First-principles data

When tetragonal (P42/nmc) HfO2 (clamped to the polar phase's (011) plane at +2% biaxial strain, in its own lowest orientation) is calculated with r2SCAN+rVV10 (remark: the tetragonal cell is distorted, and is tetragonal only on average), the average Bader charge of Hf is 2.73 e and the average Bader charge of O is -1.36 e.